Simulation summary

Task: estimate the r²SCAN result for Cd substituting for Ir in Ba2IrO4 (I4/mmm) (1 in 5).
Answer: unit-cell parameter a 4.063 Å, unit-cell edge length c 13.36 Å, average nearest-neighbor distance at the 6-coordinate dopant site 2.227 Å and change in cell volume per atom 2.659 %

Q: What does HISS give for Ag2Co3Cu2 (100) (I4mm) (film thickness 5.3 Å) (remark: doubtful: it includes the strain energy of another functional's geometry)?
A: The surface energy is 0.99 J m-2.